Computed values

LiNd(SeO4)2 in P-1, No. 2 by r2SCAN → G-modulus 24 GPa, modulus of elasticity 63 GPa
Lu8FeGe3O20 in P1 by r2SCAN → G-modulus 56 GPa, modulus of elasticity 140 GPa